Relaxed structures from a DFT study of CH2 adsorbed on Si-terminated Mo3Si(110) precovered with 7.4 CH3 per nm²

They can include metastable forms and reference structures, such as a clean host or a free molecule. Learned potentials proposed many of the starting structures, and made any amorphous part.

A slab (C10H30Mo48Si24), relaxed in rev-vdW-DF2 with the first 32 atoms held:
112
Lattice="11.9807 0 0 -3.9936 11.2955 0 0 0 22.5" pbc="T T F"
Si 5.99 0 6
Si 9.984 1.412 6
Si 1.997 2.824 6
Si 5.99 4.236 6
Si -1.997 5.648 6
Si 1.997 7.06 6
Si 5.99 8.472 6
Si -1.997 9.884 6
Mo 0.499 0.706 6.865
Mo 3.494 0.706 6.865
Mo -0.499 3.53 6.865
Mo 8.486 3.53 6.865
Mo 4.493 6.354 6.865
Mo 7.488 6.354 6.865
Mo 0.499 9.178 6.865
Mo 3.494 9.178 6.865
Mo 7.987 0.706 7.729
Mo 5.99 2.118 7.729
Mo 3.994 3.53 7.729
Mo 1.997 4.942 7.729
Mo 0 6.354 7.729
Mo -1.997 7.766 7.729
Mo 7.987 9.178 7.729
Mo 5.99 10.589 7.729
Mo 1.498 2.118 8.594
Mo 10.483 2.118 8.594
Mo 6.489 4.942 8.594
Mo 9.485 4.942 8.594
Mo 2.496 7.766 8.594
Mo 5.491 7.766 8.594
Mo -1.498 10.589 8.594
Mo 1.498 10.589 8.594
Si 11.96 0.008 9.43
Si 3.991 1.409 9.423
Si 7.989 2.827 9.423
Si 0.021 4.227 9.43
Si 3.994 5.637 9.434
Si 7.978 7.071 9.426
Si 0.009 8.46 9.426
Si 3.993 9.894 9.434
Mo 6.55 0.762 10.33
Mo 5.43 3.474 10.33
Mo 1.498 6.288 10.343
Mo -1.444 6.407 10.307
Mo -2.55 9.124 10.307
Mo 6.49 9.244 10.343
Mo 9.402 0.648 10.396
Mo 2.579 3.588 10.396
Mo 1.99 0.69 11.121
Mo 0 2.118 11.104
Mo 9.991 3.546 11.121
Mo 8.012 4.969 11.083
Mo 5.981 6.348 11.124
Mo 2.007 9.184 11.124
Mo -0.025 10.562 11.083
Mo 3.994 7.766 11.179
Mo 4.381 1.985 12.006
Mo 7.599 2.25 12.007
Mo 0.445 4.893 11.981
Mo 8.462 7.695 11.968
Mo -0.475 7.837 11.968
Mo 7.542 10.638 11.981
Mo 3.637 5.128 12.227
Mo 4.35 10.404 12.227
Si 5.965 0.011 12.705
Si 6.016 4.225 12.705
Si 10.004 1.454 12.793
Si 1.976 2.781 12.793
Si -1.972 5.685 12.819
Si 1.952 7.062 12.845
Si 6.035 8.47 12.845
Si -2.021 9.846 12.819
H 4.423 1.505 14.186
H 7.557 2.728 14.185
C 5.157 0.654 14.324
C 6.824 3.58 14.323
C 3.68 5.059 14.454
C 4.307 10.472 14.454
C 10.323 1.557 14.678
C 1.659 2.677 14.678
C 9.88 5.449 14.722
H 4.296 5.936 14.72
H 6.792 6.969 14.72
C 1.744 7.609 14.675
C 6.241 7.922 14.676
H 1.191 8.559 14.719
H 3.69 9.597 14.72
C -1.894 10.082 14.722
H 7.425 4.381 14.773
H 0.563 11.147 14.773
H 7.824 0.061 14.899
H 1.105 1.749 14.866
H 10.878 2.486 14.865
H 4.158 4.176 14.899
H 2.704 5.18 14.938
H 5.283 10.351 14.938
H 10.928 0.711 15.04
H 5.896 1.019 15.05
H 6.084 3.214 15.049
H 1.054 3.524 15.041
H 9.678 4.404 14.995
H -1.689 11.127 14.995
H 9.087 6.089 15.14
H -1.103 9.439 15.142
H -1.149 5.755 15.185
H 1.184 6.851 15.244
H 2.72 7.753 15.164
H 5.265 7.781 15.164
H 6.804 8.678 15.245
H -2.847 9.779 15.184
H 9.386 1.573 15.252
H 2.597 2.662 15.252

A slab (C10H30Mo48Si24), relaxed in rev-vdW-DF2 with the first 32 atoms held:
112
Lattice="11.9807 0 0 -3.9936 11.2955 0 0 0 22.5" pbc="T T F"
Si 5.99 0 6
Si 9.984 1.412 6
Si 1.997 2.824 6
Si 5.99 4.236 6
Si -1.997 5.648 6
Si 1.997 7.06 6
Si 5.99 8.472 6
Si -1.997 9.884 6
Mo 0.499 0.706 6.865
Mo 3.494 0.706 6.865
Mo -0.499 3.53 6.865
Mo 8.486 3.53 6.865
Mo 4.493 6.354 6.865
Mo 7.488 6.354 6.865
Mo 0.499 9.178 6.865
Mo 3.494 9.178 6.865
Mo 7.987 0.706 7.729
Mo 5.99 2.118 7.729
Mo 3.994 3.53 7.729
Mo 1.997 4.942 7.729
Mo 0 6.354 7.729
Mo -1.997 7.766 7.729
Mo 7.987 9.178 7.729
Mo 5.99 10.589 7.729
Mo 1.498 2.118 8.594
Mo 10.483 2.118 8.594
Mo 6.489 4.942 8.594
Mo 9.485 4.942 8.594
Mo 2.496 7.766 8.594
Mo 5.491 7.766 8.594
Mo -1.498 10.589 8.594
Mo 1.498 10.589 8.594
Si 11.96 0.008 9.43
Si 3.991 1.409 9.423
Si 7.989 2.827 9.423
Si 0.021 4.227 9.43
Si 3.994 5.637 9.434
Si 7.978 7.071 9.426
Si 0.009 8.46 9.426
Si 3.993 9.894 9.434
Mo 6.55 0.762 10.329
Mo 5.431 3.474 10.33
Mo 1.498 6.287 10.343
Mo -1.444 6.407 10.308
Mo -2.55 9.124 10.308
Mo 6.49 9.244 10.343
Mo 9.402 0.647 10.396
Mo 2.579 3.588 10.396
Mo 1.99 0.689 11.121
Mo 0 2.118 11.104
Mo 9.991 3.547 11.121
Mo 8.012 4.969 11.083
Mo 5.98 6.348 11.125
Mo 2.006 9.183 11.124
Mo -0.025 10.562 11.083
Mo 3.993 7.766 11.178
Mo 4.381 1.984 12.007
Mo 7.599 2.251 12.006
Mo 0.444 4.893 11.981
Mo 8.463 7.695 11.969
Mo -0.475 7.836 11.969
Mo 7.543 10.638 11.982
Mo 3.637 5.127 12.227
Mo 4.349 10.404 12.227
Si 5.965 0.011 12.703
Si 6.015 4.225 12.705
Si 10.004 1.455 12.792
Si 1.976 2.781 12.792
Si -1.973 5.685 12.82
Si 1.952 7.062 12.845
Si 6.035 8.47 12.845
Si -2.021 9.847 12.82
H 4.415 1.502 14.18
H 7.562 2.741 14.188
C 5.156 0.657 14.321
C 6.823 3.587 14.325
C 3.679 5.058 14.454
C 4.304 10.472 14.454
C 10.321 1.557 14.678
C 1.658 2.679 14.678
C 9.888 5.443 14.722
H 4.297 5.933 14.72
H 6.804 6.98 14.723
C 1.744 7.609 14.676
C 6.241 7.925 14.676
H 1.189 8.558 14.72
H 3.689 9.595 14.719
C -1.891 10.083 14.722
H 7.419 4.393 14.773
H 0.568 11.148 14.774
H 7.818 0.06 14.897
H 1.101 1.752 14.866
H 10.875 2.486 14.867
H 4.155 4.173 14.899
H 2.703 5.18 14.937
H 5.28 10.354 14.938
H 10.927 0.71 15.039
H 5.893 1.031 15.044
H 1.055 3.527 15.04
H 9.656 4.403 14.992
H -1.676 11.126 14.996
H 6.086 3.219 15.052
H -1.106 9.433 15.141
H -1.129 5.717 15.18
H 9.118 6.105 15.15
H 1.185 6.85 15.245
H 2.72 7.754 15.164
H 5.265 7.773 15.161
H 6.792 8.689 15.247
H -2.846 9.79 15.186
H 9.383 1.569 15.251
H 2.595 2.662 15.252

A slab (C10H30Mo48Si24), relaxed in rev-vdW-DF2 with the first 32 atoms held:
112
Lattice="11.9807 0 0 -3.9936 11.2955 0 0 0 22.5" pbc="T T F"
Si 5.99 0 6
Si 9.984 1.412 6
Si 1.997 2.824 6
Si 5.99 4.236 6
Si -1.997 5.648 6
Si 1.997 7.06 6
Si 5.99 8.472 6
Si -1.997 9.884 6
Mo 0.499 0.706 6.865
Mo 3.494 0.706 6.865
Mo -0.499 3.53 6.865
Mo 8.486 3.53 6.865
Mo 4.493 6.354 6.865
Mo 7.488 6.354 6.865
Mo 0.499 9.178 6.865
Mo 3.494 9.178 6.865
Mo 7.987 0.706 7.729
Mo 5.99 2.118 7.729
Mo 3.994 3.53 7.729
Mo 1.997 4.942 7.729
Mo 0 6.354 7.729
Mo -1.997 7.766 7.729
Mo 7.987 9.178 7.729
Mo 5.99 10.589 7.729
Mo 1.498 2.118 8.594
Mo 10.483 2.118 8.594
Mo 6.489 4.942 8.594
Mo 9.485 4.942 8.594
Mo 2.496 7.766 8.594
Mo 5.491 7.766 8.594
Mo -1.498 10.589 8.594
Mo 1.498 10.589 8.594
Si 11.969 0.007 9.43
Si 4.004 1.411 9.436
Si 7.998 2.816 9.43
Si 0.008 4.248 9.425
Si 7.982 7.069 9.436
Si 3.996 9.886 9.423
Si 3.984 5.66 9.454
Si 0.014 8.466 9.454
Mo 6.548 0.75 10.337
Mo 5.446 3.495 10.322
Mo 2.537 3.583 10.313
Mo -1.461 6.41 10.313
Mo -2.514 9.123 10.322
Mo 6.512 9.247 10.337
Mo 9.424 0.62 10.384
Mo 1.486 6.337 10.389
Mo 2.003 0.712 11.121
Mo 0.009 2.115 11.107
Mo 9.978 3.538 11.107
Mo 7.991 4.95 11.121
Mo 5.996 6.356 11.114
Mo 4.02 7.807 11.142
Mo 2.027 9.217 11.142
Mo 0 10.596 11.114
Mo 0.428 4.841 11.944
Mo 4.433 2.084 11.986
Mo 7.519 2.214 11.975
Mo 3.589 4.994 12.015
Mo 8.474 7.698 11.986
Mo -0.482 7.873 12.015
Mo 7.567 10.651 11.976
Mo 4.351 10.39 12.227
Si 5.963 0.053 12.815
Si 10.013 1.453 12.753
Si 2.02 2.846 12.815
Si 5.989 4.218 12.838
Si -1.983 5.677 12.815
Si 6.049 8.464 12.816
Si -2.013 9.876 12.838
Si 1.923 6.956 12.908
H 3.986 5.547 14.081
H -0.09 8.432 14.081
C 3.137 6.248 14.286
C 0.853 7.865 14.287
C 4.357 10.398 14.454
C 5.325 0.344 14.607
H 4.429 0.992 14.573
C 10.163 1.665 14.649
H 7.447 7.332 14.573
C 6.536 7.959 14.607
C 1.761 2.713 14.714
C 6.356 4.248 14.725
C 9.956 5.388 14.714
H 3.63 7.138 14.708
H 1.528 8.626 14.709
H 3.739 9.522 14.729
C -2.106 10.231 14.725
H 10.788 2.551 14.822
H 5.34 10.263 14.919
H 3.901 11.279 14.919
H 1.274 1.761 14.97
H 7.071 3.447 14.975
H 9.227 4.607 14.969
H 6.789 5.206 15.047
H -3.098 10.644 14.976
H -1.343 10.953 15.048
H 10.638 0.794 15.125
H 9.183 1.82 15.125
H 1.122 3.536 15.075
H -1.034 5.069 15.077
H 2.519 5.759 15.053
H 0.597 7.119 15.053
H 5.751 7.367 15.105
H 1.038 10.703 15.106
H 6.079 0.858 15.221
H 2.725 2.777 15.242
H 9.687 6.318 15.242
H 6.766 8.841 15.223
H 5.433 4.058 15.297
H -1.983 9.296 15.296

A slab (C10H30Mo48Si24), relaxed in rev-vdW-DF2 with the first 32 atoms held:
112
Lattice="11.9807 0 0 -3.9936 11.2955 0 0 0 22.5" pbc="T T F"
Si 5.99 0 6
Si 9.984 1.412 6
Si 1.997 2.824 6
Si 5.99 4.236 6
Si -1.997 5.648 6
Si 1.997 7.06 6
Si 5.99 8.472 6
Si -1.997 9.884 6
Mo 0.499 0.706 6.865
Mo 3.494 0.706 6.865
Mo -0.499 3.53 6.865
Mo 8.486 3.53 6.865
Mo 4.493 6.354 6.865
Mo 7.488 6.354 6.865
Mo 0.499 9.178 6.865
Mo 3.494 9.178 6.865
Mo 7.987 0.706 7.729
Mo 5.99 2.118 7.729
Mo 3.994 3.53 7.729
Mo 1.997 4.942 7.729
Mo 0 6.354 7.729
Mo -1.997 7.766 7.729
Mo 7.987 9.178 7.729
Mo 5.99 10.589 7.729
Mo 1.498 2.118 8.594
Mo 10.483 2.118 8.594
Mo 6.489 4.942 8.594
Mo 9.485 4.942 8.594
Mo 2.496 7.766 8.594
Mo 5.491 7.766 8.594
Mo -1.498 10.589 8.594
Mo 1.498 10.589 8.594
Si 4.006 1.401 9.437
Si 7.983 2.818 9.417
Si -0.015 4.241 9.437
Si 3.991 5.646 9.433
Si 7.999 7.049 9.437
Si -0.004 8.466 9.417
Si 3.978 9.889 9.437
Si 7.985 11.293 9.433
Mo 9.428 0.666 10.336
Mo 5.477 3.464 10.338
Mo 2.538 3.586 10.311
Mo 1.441 6.314 10.336
Mo -2.51 9.111 10.338
Mo 6.531 9.233 10.311
Mo 6.538 0.774 10.379
Mo -1.449 6.422 10.379
Mo 1.992 0.717 11.105
Mo 0.01 2.117 11.111
Mo 9.968 3.498 11.128
Mo 7.964 4.921 11.13
Mo 5.985 6.364 11.106
Mo 4.003 7.765 11.11
Mo 1.981 9.146 11.128
Mo -0.024 10.569 11.13
Mo 4.418 2.063 11.984
Mo 0.472 4.846 11.98
Mo 3.531 4.986 11.966
Mo 8.412 7.711 11.984
Mo 4.465 10.494 11.98
Mo 7.525 10.633 11.966
Mo 7.594 2.272 12.175
Mo -0.394 7.919 12.175
Si 10.008 1.38 12.825
Si 2.014 2.852 12.831
Si 5.955 4.263 12.834
Si 9.94 5.595 12.756
Si 2.021 7.028 12.825
Si 6.007 8.499 12.831
Si -2.032 9.912 12.834
Si 1.952 11.243 12.756
C 7.501 2.149 14.394
C -0.486 7.796 14.394
C 9.829 5.3 14.638
C 1.844 10.947 14.638
C 10.539 1.388 14.666
C 2.037 2.734 14.748
H 8.145 2.986 14.709
C 5.87 4.785 14.677
H 5.355 5.75 14.749
C 2.552 7.038 14.666
C 6.032 8.381 14.748
H 0.157 8.634 14.709
C -2.115 10.433 14.677
H 1.364 0.103 14.75
H 11.536 0.937 14.759
H 7.919 1.239 14.832
H 6.515 2.311 14.84
H 9.188 4.42 14.779
H 3.552 6.593 14.758
H -0.067 6.886 14.833
H -1.473 7.957 14.84
H 1.203 10.068 14.78
H 2.75 1.965 15.087
H 10.587 2.417 15.057
H 2.369 3.707 15.142
H 6.877 4.902 15.105
H -1.168 5.087 15.083
H 6.745 7.612 15.086
H 2.593 8.066 15.059
H 6.365 9.354 15.142
H -1.107 10.551 15.103
H 2.828 10.735 15.082
H 5.394 0.504 15.173
H 1.049 2.504 15.172
H 9.386 6.152 15.172
H 5.044 8.152 15.173
H 9.846 0.805 15.289
H 5.315 4.049 15.278
H 1.863 6.449 15.288
H -2.668 9.697 15.279

A slab (C11H32Mo48Si24), relaxed in rev-vdW-DF2 with the first 32 atoms held:
115
Lattice="11.9807 0 0 -3.9936 11.2955 0 0 0 22.5" pbc="T T F"
Si 5.99 0 6
Si 9.984 1.412 6
Si 1.997 2.824 6
Si 5.99 4.236 6
Si -1.997 5.648 6
Si 1.997 7.06 6
Si 5.99 8.472 6
Si -1.997 9.884 6
Mo 0.499 0.706 6.865
Mo 3.494 0.706 6.865
Mo -0.499 3.53 6.865
Mo 8.486 3.53 6.865
Mo 4.493 6.354 6.865
Mo 7.488 6.354 6.865
Mo 0.499 9.178 6.865
Mo 3.494 9.178 6.865
Mo 7.987 0.706 7.729
Mo 5.99 2.118 7.729
Mo 3.994 3.53 7.729
Mo 1.997 4.942 7.729
Mo 0 6.354 7.729
Mo -1.997 7.766 7.729
Mo 7.987 9.178 7.729
Mo 5.99 10.589 7.729
Mo 1.498 2.118 8.594
Mo 10.483 2.118 8.594
Mo 6.489 4.942 8.594
Mo 9.485 4.942 8.594
Mo 2.496 7.766 8.594
Mo 5.491 7.766 8.594
Mo -1.498 10.589 8.594
Mo 1.498 10.589 8.594
Si 11.976 0.002 9.421
Si 4.011 1.409 9.428
Si 7.983 2.82 9.44
Si -0.004 4.251 9.413
Si 3.999 5.644 9.407
Si 7.992 7.067 9.442
Si -0.022 8.472 9.422
Si 3.995 9.881 9.431
Mo 9.428 0.656 10.333
Mo 5.467 3.48 10.345
Mo 2.538 3.593 10.323
Mo 1.45 6.305 10.321
Mo -1.485 6.401 10.348
Mo 6.544 9.226 10.327
Mo 6.572 0.772 10.392
Mo -2.58 9.115 10.385
Mo 2.006 0.697 11.1
Mo 0.036 2.16 11.085
Mo 9.989 3.541 11.137
Mo 5.994 6.353 11.134
Mo 3.953 7.713 11.1
Mo 1.985 9.176 11.098
Mo 0.002 10.582 11.1
Mo 7.986 4.939 11.181
Mo 4.446 2.054 11.973
Mo 0.467 4.9 12.033
Mo -0.458 7.832 11.977
Mo 4.376 10.453 12.007
Mo 7.6 10.714 11.994
Mo 3.476 5.016 12.051
Mo 7.653 2.323 12.223
Mo 8.346 7.577 12.226
Si 10.022 1.404 12.699
Si 5.97 8.483 12.702
Si 2.045 2.713 12.799
Si 5.957 4.22 12.847
Si -1.982 9.902 12.794
Si 1.998 11.267 12.776
Si -1.956 5.641 12.884
Si 1.97 7.137 12.907
C 2.054 5.2 13.623
H 1.022 4.849 13.978
H 4.423 9.973 14.185
H 7.548 11.206 14.19
C 10.809 0.76 14.326
C 5.168 9.13 14.32
C 7.707 2.279 14.452
C 8.272 7.649 14.456
C 5.545 0.076 14.639
H 2.568 5.244 14.596
C 1.931 2.418 14.694
H 8.359 3.13 14.708
C 5.721 4.792 14.672
C 10.133 5.105 14.73
H 5.215 5.769 14.699
H 7.642 6.782 14.717
C 1.974 7.827 14.708
H 2.179 8.902 14.711
C -1.694 10.003 14.686
H 11.404 1.56 14.787
H -1.41 4.097 14.794
H 4.578 8.326 14.78
H 4.993 1.004 14.864
H 1.75 1.351 14.87
H 8.155 1.377 14.892
H 6.744 2.438 14.948
H 7.801 8.541 14.891
H 0.906 10.523 14.888
H -1.118 10.912 14.897
H 10.06 0.395 15.041
H 9.241 7.519 14.95
H -1.12 9.136 15.049
H 5.908 9.507 15.038
H 2.88 2.692 15.182
H 1.121 2.986 15.177
H 5.112 4.062 15.23
H 6.691 4.891 15.183
H 9.151 5.092 15.226
H 0.983 7.658 15.164
H -2.639 10.038 15.245
H 6.44 0.055 15.277
H -1.199 5.804 15.282
H 2.721 7.32 15.34

A slab (C11H32Mo48Si24), relaxed in rev-vdW-DF2 with the first 32 atoms held:
115
Lattice="11.9807 0 0 -3.9936 11.2955 0 0 0 22.5" pbc="T T F"
Si 5.99 0 6
Si 9.984 1.412 6
Si 1.997 2.824 6
Si 5.99 4.236 6
Si -1.997 5.648 6
Si 1.997 7.06 6
Si 5.99 8.472 6
Si -1.997 9.884 6
Mo 0.499 0.706 6.865
Mo 3.494 0.706 6.865
Mo -0.499 3.53 6.865
Mo 8.486 3.53 6.865
Mo 4.493 6.354 6.865
Mo 7.488 6.354 6.865
Mo 0.499 9.178 6.865
Mo 3.494 9.178 6.865
Mo 7.987 0.706 7.729
Mo 5.99 2.118 7.729
Mo 3.994 3.53 7.729
Mo 1.997 4.942 7.729
Mo 0 6.354 7.729
Mo -1.997 7.766 7.729
Mo 7.987 9.178 7.729
Mo 5.99 10.589 7.729
Mo 1.498 2.118 8.594
Mo 10.483 2.118 8.594
Mo 6.489 4.942 8.594
Mo 9.485 4.942 8.594
Mo 2.496 7.766 8.594
Mo 5.491 7.766 8.594
Mo -1.498 10.589 8.594
Mo 1.498 10.589 8.594
Si 4 1.421 9.421
Si 7.988 2.81 9.406
Si 0.012 4.242 9.444
Si 3.975 5.65 9.427
Si 7.99 7.058 9.426
Si -0.006 8.464 9.414
Si 4.009 9.882 9.429
Si 7.986 11.292 9.439
Mo 6.549 0.763 10.335
Mo 5.454 3.482 10.329
Mo 2.521 3.582 10.349
Mo -1.444 6.397 10.323
Mo -2.559 9.128 10.331
Mo 9.467 0.671 10.353
Mo 1.424 6.286 10.395
Mo 6.561 9.257 10.391
Mo 2 0.716 11.13
Mo 9.987 3.535 11.141
Mo 7.94 4.898 11.093
Mo 5.986 6.37 11.088
Mo 4 7.772 11.11
Mo 1.999 9.159 11.094
Mo 0.013 10.605 11.07
Mo 0.004 2.128 11.181
Mo 4.543 2.033 12.04
Mo 7.556 2.232 12.035
Mo 3.528 5.046 11.968
Mo 8.355 7.637 12
Mo -0.408 7.874 11.989
Mo 4.438 10.549 11.986
Mo 0.331 4.755 12.239
Mo 7.642 10.803 12.216
Si 9.95 5.67 12.711
Si -1.972 9.876 12.699
Si 2.049 2.852 12.844
Si 2.002 7.092 12.805
Si 5.975 8.473 12.788
Si 1.951 11.147 12.765
Si 9.951 1.438 12.892
Si 5.929 4.263 12.88
C 6.026 2.484 13.635
H 7.061 1.981 13.879
H 8.369 7.111 14.197
H -0.472 8.371 14.185
H 4.574 5.878 14.31
C 9.098 6.257 14.332
C -1.193 9.227 14.33
C 7.752 10.746 14.444
C 0.305 4.815 14.464
C 5.415 5.191 14.495
H 5.6 2.435 14.647
H 0.445 0.284 14.691
H 2.837 1.349 14.712
C 9.88 1.973 14.74
C 2.297 2.307 14.674
H -0.319 3.946 14.729
H 8.491 5.436 14.74
C 2.203 7.263 14.706
C 5.579 8.593 14.663
C 1.956 10.922 14.672
H 9.424 2.972 14.808
H 6.25 5.818 14.841
H -0.592 10.018 14.797
H 1.281 4.682 14.946
H -0.161 5.704 14.912
H 4.893 7.788 14.941
H 2.871 8.111 14.903
H 5.096 9.556 14.899
H 8.18 9.833 14.878
H 1.797 9.86 14.895
H -1.945 8.86 15.041
H 6.802 10.931 14.954
H -2.161 6.602 15.087
H 2.918 11.223 15.117
H 5.149 0.207 15.154
H 10.873 2.004 15.211
H 1.332 2.183 15.188
H 2.882 3.063 15.22
H 2.64 6.36 15.155
H 1.241 7.446 15.206
H 9.255 1.269 15.312
H 5.129 4.489 15.292
H 6.487 8.516 15.278

A slab (C11H32Mo48Si24), relaxed in rev-vdW-DF2 with the first 32 atoms held:
115
Lattice="11.9807 0 0 -3.9936 11.2955 0 0 0 22.5" pbc="T T F"
Si 5.99 0 6
Si 9.984 1.412 6
Si 1.997 2.824 6
Si 5.99 4.236 6
Si -1.997 5.648 6
Si 1.997 7.06 6
Si 5.99 8.472 6
Si -1.997 9.884 6
Mo 0.499 0.706 6.865
Mo 3.494 0.706 6.865
Mo -0.499 3.53 6.865
Mo 8.486 3.53 6.865
Mo 4.493 6.354 6.865
Mo 7.488 6.354 6.865
Mo 0.499 9.178 6.865
Mo 3.494 9.178 6.865
Mo 7.987 0.706 7.729
Mo 5.99 2.118 7.729
Mo 3.994 3.53 7.729
Mo 1.997 4.942 7.729
Mo 0 6.354 7.729
Mo -1.997 7.766 7.729
Mo 7.987 9.178 7.729
Mo 5.99 10.589 7.729
Mo 1.498 2.118 8.594
Mo 10.483 2.118 8.594
Mo 6.489 4.942 8.594
Mo 9.485 4.942 8.594
Mo 2.496 7.766 8.594
Mo 5.491 7.766 8.594
Mo -1.498 10.589 8.594
Mo 1.498 10.589 8.594
Si 4.007 1.409 9.43
Si 7.978 2.814 9.415
Si -0.015 4.258 9.437
Si 3.987 5.65 9.443
Si 8.004 7.057 9.428
Si -0.008 8.481 9.396
Si 3.993 9.887 9.427
Si -3.982 11.284 9.434
Mo 9.431 0.657 10.315
Mo 5.479 3.482 10.337
Mo 2.527 3.592 10.315
Mo 6.566 9.215 10.323
Mo 6.542 0.782 10.37
Mo 1.434 6.325 10.374
Mo -1.462 6.435 10.37
Mo -2.52 9.081 10.397
Mo 2.001 0.728 11.1
Mo 0.011 2.124 11.1
Mo 9.958 3.481 11.095
Mo 7.969 4.931 11.145
Mo 5.999 6.38 11.14
Mo 4.006 7.77 11.092
Mo 2.007 9.173 11.112
Mo 0 10.581 11.109
Mo 4.434 2.078 11.979
Mo 0.454 4.782 12.004
Mo 3.542 4.974 11.981
Mo 4.43 10.516 11.963
Mo 7.538 10.669 11.963
Mo -0.32 7.934 12.121
Mo 7.612 2.29 12.184
Mo 8.357 7.562 12.198
Si 9.956 5.582 12.701
Si 9.989 1.371 12.784
Si 2.025 2.842 12.848
Si 5.988 8.525 12.807
Si -2 9.986 12.777
Si 1.968 11.274 12.764
Si 5.948 4.251 12.858
Si 2.034 7.039 12.872
C 0.196 7.678 14.021
H -0.263 4.603 14.316
C 7.627 2.197 14.417
C -1.336 4.924 14.36
C 8.479 7.562 14.423
H 0.611 8.559 14.539
H 11.558 0.537 14.554
C 10.659 1.177 14.575
H 10.072 4.021 14.606
H 3.795 6.354 14.56
C 2.79 6.792 14.629
C 5.475 8.844 14.634
C 2.094 2.562 14.749
H 8.315 3.007 14.718
C 5.973 4.806 14.696
H 5.732 5.875 14.75
H 7.892 6.681 14.732
H 0.034 6.873 14.745
H 4.498 9.36 14.666
C -1.923 10.253 14.67
C 1.71 11.11 14.654
H 8.006 1.264 14.849
H -2.485 7.451 14.823
H 0.943 10.346 14.83
H -1.284 11.129 14.843
H 6.659 2.403 14.886
H 8.035 8.44 14.904
H 3.074 2.147 15.037
H 10.959 2.142 15.01
H 5.351 0.758 15.095
H 1.312 1.88 15.108
H 2.878 7.759 15.147
H 6.215 9.497 15.119
H -2.915 10.457 15.099
H 9.921 0.699 15.235
H 6.961 4.656 15.153
H -1.419 5.648 15.183
H 2.159 6.122 15.231
H 5.384 7.921 15.225
H -1.5 9.382 15.185
H 2.634 10.817 15.176
H 1.984 3.532 15.26
H 5.229 4.247 15.285

A slab (C11H32Mo48Si24), relaxed in rev-vdW-DF2 with the first 32 atoms held:
115
Lattice="11.9807 0 0 -3.9936 11.2955 0 0 0 22.5" pbc="T T F"
Si 5.99 0 6
Si 9.984 1.412 6
Si 1.997 2.824 6
Si 5.99 4.236 6
Si -1.997 5.648 6
Si 1.997 7.06 6
Si 5.99 8.472 6
Si -1.997 9.884 6
Mo 0.499 0.706 6.865
Mo 3.494 0.706 6.865
Mo -0.499 3.53 6.865
Mo 8.486 3.53 6.865
Mo 4.493 6.354 6.865
Mo 7.488 6.354 6.865
Mo 0.499 9.178 6.865
Mo 3.494 9.178 6.865
Mo 7.987 0.706 7.729
Mo 5.99 2.118 7.729
Mo 3.994 3.53 7.729
Mo 1.997 4.942 7.729
Mo 0 6.354 7.729
Mo -1.997 7.766 7.729
Mo 7.987 9.178 7.729
Mo 5.99 10.589 7.729
Mo 1.498 2.118 8.594
Mo 10.483 2.118 8.594
Mo 6.489 4.942 8.594
Mo 9.485 4.942 8.594
Mo 2.496 7.766 8.594
Mo 5.491 7.766 8.594
Mo -1.498 10.589 8.594
Mo 1.498 10.589 8.594
Si 11.973 0.002 9.422
Si 3.981 1.429 9.432
Si 7.989 2.814 9.429
Si 0.016 4.24 9.411
Si 3.986 5.649 9.427
Si 7.984 7.059 9.436
Si 0.023 8.454 9.448
Si 3.998 9.886 9.404
Mo 9.445 0.658 10.342
Mo 6.521 0.758 10.339
Mo 5.451 3.469 10.345
Mo -1.444 6.394 10.338
Mo -2.528 9.114 10.319
Mo 6.498 9.232 10.327
Mo 2.541 3.638 10.392
Mo 1.459 6.26 10.384
Mo 1.995 0.678 11.087
Mo 0.024 2.141 11.097
Mo 9.983 3.548 11.139
Mo 7.973 4.926 11.081
Mo 5.979 6.337 11.149
Mo 3.997 7.761 11.148
Mo 2.021 9.236 11.099
Mo -0.014 10.589 11.125
Mo 4.457 2.008 11.978
Mo 8.393 7.72 11.972
Mo -0.485 7.887 12.01
Mo 4.412 10.482 12.048
Mo 7.542 10.644 11.962
Mo 7.59 2.085 12.068
Mo 0.307 4.735 12.175
Mo 3.667 5.173 12.207
Si 1.982 2.783 12.726
Si 1.988 7.105 12.703
Si 10.124 1.477 12.775
Si 6.018 4.199 12.805
Si 9.923 5.691 12.792
Si -2.052 9.843 12.843
Si 6 8.506 12.862
Si 1.95 11.285 12.958
C 7.733 0.576 13.621
H 4.483 10.98 13.881
H 0.195 8.061 14.284
C 0.233 4.676 14.387
C 3.712 5.234 14.424
C 1.246 7.674 14.366
H 3.518 1.872 14.523
C 2.478 2.246 14.491
H 7.67 0.986 14.642
H 7.613 3.524 14.649
H -0.369 3.782 14.616
C 6.597 3.95 14.624
H 4.428 6.043 14.64
C 9.339 5.952 14.604
H 8.342 6.424 14.609
C 10.436 1.477 14.67
H 1.846 8.521 14.719
C -2.308 10.082 14.741
H 1.829 1.407 14.773
C 5.839 8.253 14.759
H 0.34 10.535 14.777
C 1.311 11.039 14.764
H -0.475 1.656 14.851
H 4.082 4.33 14.922
H 1.213 4.543 14.858
H -0.252 5.519 14.887
H 2.764 5.505 14.905
H -3.272 10.588 14.922
H 10.171 0.513 15.127
H 9.263 4.999 15.149
H -1.952 6.615 15.147
H 1.224 6.882 15.122
H 6.259 7.291 15.092
H 4.785 8.297 15.074
H 5.202 0.729 15.246
H 9.864 2.273 15.174
H 2.389 3.049 15.231
H 5.919 3.261 15.151
H 6.62 4.905 15.17
H -2.37 9.084 15.205
H -1.523 10.658 15.247
H 6.391 9.059 15.269
H 2.03 10.456 15.359
